Computed values

Crystal	System	Theory	Remark	E_seg vs. substitutional solute in bulk Ag (E_seg < 0: segregation favored) [eV]
Ni at the fcc Ag Σ5 (210)[001] symmetric tilt GB	X_Ag substitutional at the GB, distance to GB plane 2.5 Å, one X atom per 0.75 nm²	r2SCAN	this method missed its lab check	-0.20